DFT results

compound & symmetry & functional & stiffness matrix element C33 [GPa] & stiffness matrix element C44 [GPa] & νH \\
\hline
ReSTe & P-6m2, #187 & PBE+D3(BJ) & 68.93 & 26.06 & 0.313 \\